DFT results

- Al-doped HfO2/SiO2 on Si(001), O atom (bonded to 2 Si at 1.60 to 1.67 Å with an angle of 137°; 3.2 Å from the defect's centre; 1.0 Å into the amorphous SiO2 from the Si/SiO2 interface at the channel's lower face) at a Si dangling bond (backed by three Si) (charge -1; 0.4 Å into the Si from the Si/SiO2 interface at the channel's lower face) in a stack: r2SCAN ΔSCF on HSE06 geometries (remark: atoms' shifts narrowly missed their lab check; one small model of the interface) core-level O 1s binding-energy shift (relative to the mean line inside the amorphous SiO2 on the channel's upper face without the defect) -1.14 eV
- gas-phase dissociation Si(NH2)(OMe)⁺ → Si(OMe) + NH2⁺: ωB97M-V//ωB97X-D3(BJ) (remark: not checked against measurements) dissociation energy at 0 K 7.24 eV
- wurtzite GaN with Be on 6.25% of the cation sites and compensating vacancies on 2.08% of the N sites, stress-free, one quasi-random Ga45Be3N47 cell, lowest unconstrained path found for polarization reversal in 48 formula units: HSE06 on r2SCAN+rVV10 geometries theoretical band gap (at the transition state) 1.9 eV
- Al4Ca in I4/mmm, substitutional Ca on the Al sublattice paired with a single Al vacancy: PBEsol + transition-state theory with r2SCAN vibrations (remark: the same calculation in r2SCAN missed its lab check on diffusion in compounds) log10 of the defect's own diffusion coefficient in cm²/s at 300 °C (along c) -19.1
- the gas-phase dissociative electron attachment e⁻ + CH2FO → CH2F + O⁻, parent molecule: fluoromethoxy radical: B2GP-PLYP-D3(BJ)//ωB97X-D3(BJ) (remark: not checked against measurements) thermochemical threshold energy at 0 K 2.85 eV
- H2O2 adsorbed on fluorinated rutile TiO2(110) with 5.2 terminal and 5.2 bridging F per nm², molecular adsorbate, areal density 0.87 nm⁻²: r2SCAN+rVV10 (remark: not checked against measurements; depends on the slab's thickness; the surface is metastable, as it has a lower form) adsorption energy (negative if bound) -0.52 eV
- gas-phase oxidative addition Ru(cymene) + SiH4 → RuH(cymene)(SiH3), cymene: p-cymene: ωB97X-D3(BJ) Si-H distance (broken bond, in the product) 2.30 Å, Si-H Mayer bond order (broken bond, in the product) 0.14, Ru-Si distance (new bond in the product) 2.18 Å, Ru-Si Mayer bond order (new bond in the product) 1.21, Ru-H distance (new bond in the product) 1.61 Å, Ru-H Mayer bond order (new bond in the product) 0.80
- gaseous ClF4, name: chlorine tetrafluoride: ωB97M-V//ωB97X-D3(BJ) F 2p share of the orbital emptied by vertical ionization 62 %, Cl 3p share of the orbital emptied by vertical ionization 23 %, Cl 3s share of the orbital emptied by vertical ionization 11 %, root-mean-square radius of the orbital emptied by vertical ionization 1.6 Å
- free pair of neutral scandium and thallium atoms, spin-polarized (unrestricted), lowest state found: scalar-relativistic ωB97M-V (remark: unlike r2SCAN's) net number of unpaired spins (0.9 Å apart) 2, net number of unpaired spins (1.2 Å apart) 2, net number of unpaired spins (1.3 Å apart) 2, net number of unpaired spins (1.6 Å apart) 2
- hydrogen interstitial (H_i) in a-In-Ga-Zn-O with In:Ga:Zn = 3:1:1, q = +1, H attached to an O that binds In at 2.21 Å, 2.23 Å and 2.29 Å, with the second-nearest O 2.32 Å from H: r2SCAN (remark: a learned potential made the glass; this method's wavenumbers just missed their lab check) harmonic O-H stretch wavenumber 3638 cm-1, O-H bond length 0.972 Å, Bader charge of H 0.58 e
- aluminum nitride (AlN), N-on-Al antisite (N(Al)), charge -2, spin 1, about Cs symmetry, nucleus: Al with 4 N at 1.86 to 1.92 Å, 2.89 Å from the atom with the most spin: PBEsol on HSE06 geometries quadrupole coupling eQVzz/h of ²⁷Al 7.77 MHz, net spin on the atom (in its Voronoi cell) 0.036 electrons
- magnesium oxide (MgO), Sn substituting for Mg (Sn(Mg)): r2SCAN Bader charge of the Sn atom (defect charge +2) 2.50 e, Bader charge of the Sn atom (defect charge 0) 1.35 e
- SiCl4 adsorbed on GaN(0001), with H on three in four of the top Ga atoms, coverage 0.95 per nm², reacted: split into SiH2Cl2 (with H2 from the surface, on Ga) and 2 × Cl (on Ga), 2 Si-Cl bonds opened: ωB97M-V//r2SCAN+rVV10 (remark: not checked against measurements; the slab has an unscreened polarization field; other products may be lower) reactive adsorption energy from the gas (negative if exothermic) -1.66 eV
- electron-induced dipolar dissociation of gaseous Pd(PF3)2 into Pd(PF3)⁺ and PF3⁻: B2GP-PLYP-D3(BJ)//ωB97X-D3(BJ) (remark: not checked against measurements) thermochemical threshold energy at 0 K 10.39 eV
- amorphous Ga-Zn-O with Ga:Zn = 1:5, Zn atom (bonded to 4 O; 2.86 Å from the defect) at an O vacancy holding two H (charge 0; as two H on metals; the missing O was bonded to 2 Ga and 1 Zn; nearest metals Ga at 1.7 Å, Zn at 1.9 Å, Ga at 2.9 Å, Zn at 3.4 Å and Zn at 3.6 Å): HSE06 on r2SCAN geometries (remark: such values missed their lab check; a learned potential made the glass; includes a lasting rearrangement of the glass) quadrupole coupling C_Q of ⁶⁷Zn 19.4 MHz
- P42/nmc HfO2 containing 3.12 cation% Sn and non-compensating O vacancies on 1.56% of the O sublattice, unstressed, disorder represented by a single Hf31SnO63 quasirandom cell: LDA (remark: the same calculation in r2SCAN+rVV10 missed its lab check) energy relative to the polar Pca21 phase 53.2 meV per formula unit
- Ti(N(CH3)2)3Cp adsorbed on Si-terminated C54-TiSi2(111): rev-vdW-DF2 (remark: this method missed its lab check on binding energies) harmonic free energy of adsorption at 10 Pa (200 °C) 0.43 eV, harmonic free energy of adsorption at 10 Pa (300 °C) 0.76 eV, harmonic free energy of adsorption at 10 Pa (400 °C) 1.08 eV
- tetragonal HfO2 in P42/nmc with Ca at 3.12% of the cation sites, compensating O vacancies at 1.56% and non-compensating O vacancies at 1.56% of the O sites, unstressed, disorder represented by a single Hf31CaO62 quasirandom cell: LDA (remark: not checked against measurements; the tetragonal cell is distorted, and is tetragonal only on average) shortest edge of the pseudocubic cell 5.019 Å, middle edge of the pseudocubic cell 5.026 Å, longest edge of the pseudocubic cell 5.099 Å
- α-cristobalite SiO2(101) with 4.9 single silanols per nm², C atom (in C4H12NSi; bonded to 3 H and C; one of 2 alike) of the adsorbed product of the step O-H* + SiH2(NEt2)2 → O-SiH2(NEt2)* + HNEt2, coverage 0.61 per nm²: HSE06 ΔSCF on r2SCAN+rVV10 geometries (remark: not checked against measurements; the product may have lower forms) core-level C 1s binding-energy shift (relative to C bonded to 3 H and C in gaseous SiH2(NEt2)2) 0.18 eV
- formation of MoOCl* and NH3* from MoO(NH3)Cl* on the Mo/N-terminated (001) facet of β-phase Mo2N: harmonic transition-state theory on r2SCAN+rVV10//rev-vdW-DF2 (remark: the same calculation in rev-vdW-DF2 missed its lab check on barriers; the program warned about an electronic state) log10 of the backward rate constant in s⁻¹ (300 °C, per site at unit coverages) 6.4
- a 2-atom Co cluster on Al(111), lowest form found, unreacted with the surface: r2SCAN+rVV10 (remark: this method missed its lab check; the reference is hcp Co, though this method puts fcc lower) energy per atom relative to the bulk metal 1.41 eV
- silicon (Si), Sc in an interstitial position (Sc(i)), charge +2, spin 1/2, about C3v symmetry, nucleus: Si with 4 Si at 2.35 Å, 5.97 Å from the atom with the most spin, mean of 3 alike: r2SCAN on HSE06 geometries net spin on the atom (in its Voronoi cell) 0.006 electrons
- Si3N4 with an amorphous structure, reaction Si-N + HF → Si-F + H-N of one molecule with one Si-N bond, one bond chosen as representative, 1.75 Å long, coordination 4 N at the attacked Si and 3 Si at the leaving N, angles to the bond at that N 113° and 123°: PBE0-D3(BJ) on r2SCAN+rVV10 geometries (remark: a learned potential made the glass) theoretical gap of the cell at Γ (before the molecule comes) 5.17 eV
- an antiparallel bilayer of SnS2 in AbC AcB stacking, at +2% biaxial strain, sites lettered from the bottom, anions in capitals: LDA (remark: not checked against measurements) valence band maximum relative to the vacuum above -6.802 eV, conduction band minimum relative to the vacuum above -5.587 eV
- nitrogen incorporated in place of oxygen in a low-density amorphous InGaZnO4 network (mass density 5.24 g/cm³): r2SCAN (remark: a learned potential made the glass; not checked against measurements, and a related check on crystals missed; a single hole may be bound too weakly) standard deviation over sites of the transition level (+1/0) 0.34 eV, standard deviation over sites of the transition level (0/-1) 0.30 eV, standard deviation over sites of the transition level above valence band (+1/0) 0.34 eV, standard deviation over sites of the transition level above valence band (0/-1) 0.31 eV
- bare NiAl(110) surface, N atom (bonded to 2 H, and to Al and Ni of the surface) of intact adsorbed NH2, coverage = 1.08/nm2: r2SCAN+rVV10 bond length N-H 1.01 Å, bond length N-Al (to the surface) 1.91 Å, bond length N-Ni (to the surface) 2.02 Å, height above the adsorbate-free surface's top heavy atom 1.5 Å
- glassy In2O3, O atom (bonded to 4 In; 3.52 Å from the defect) at interstitial H (charge +1; as a hydroxyl; nearest metals In at 2.9 Å, In at 2.9 Å, In at 2.9 Å, In at 3.1 Å and In at 3.1 Å): r2SCAN (remark: such values missed their lab check; a learned potential made the glass) quadrupole coupling C_Q of ¹⁷O -1.93 MHz, field-gradient asymmetry η 0.88
- one Cl atom on free-standing pristine hexagonal bilayer SiO2: RPBE-D3(0) on r2SCAN+rVV10 geometries (remark: r2SCAN+rVV10 missed the one such barrier measured; the atom probably desorbs more easily than it passes; partly strain, at r2SCAN+rVV10's lattice constant) barrier to pass through the sheet from where it lands 0.95 eV, barrier to pass through the sheet from its deepest site 0.93 eV
- Mo in Im-3m, step along [1-10] on the (110) surface, unreconstructed, one layer high: RPBE on rescaled PBEsol geometries (remark: the same calculation in r2SCAN+rVV10 missed its lab check) ratio of step energies (this one's per length to that of the step along [1-11]) 1.09, step formation energy per length (extrapolated to an isolated step from terraces 4.7 to 14.1 Å wide) 157.2 meV/Å
- the reaction SiHI2* → SiI2* + H* on Si-terminated NiSi2(111): optB88-vdW//rev-vdW-DF2 (remark: the same calculation in rev-vdW-DF2 missed its lab check; a reactant or product has no intact minimum) activation barrier from the adsorbed reactant 0.70 eV
- the aqueous cleavage of the Ge-Si bond of GeH(GeH3)2-SiH3 (a cluster model of SiGe) by HF, 3 further explicit waters, etchant at 1 mol/L, direct path with no adduct: PBE0-D3(BJ)/SMD//B3LYP-D4 (remark: this method missed its lab check; the change with temperature is unreliable; ωB97M-V's barriers for Ge and SiGe are far above those from measured etch rates) log10 of the Eyring rate per bond in s⁻¹ (80 °C, 1 mol/L of etchant) -17.6
- dissociation of Rh(CH3C(CH2)CH3)(PF3)2* into Rh(PF3)2* and CH3C(CH2)CH3* on Al/Rh-terminated RhAl(110): harmonic transition-state theory on optB88-vdW//rev-vdW-DF2 (remark: the same calculation in rev-vdW-DF2 missed its lab check on barriers; no saddle was found on the path) log10 of the backward rate constant in s⁻¹ (300 °C, per site at unit coverages) 10.1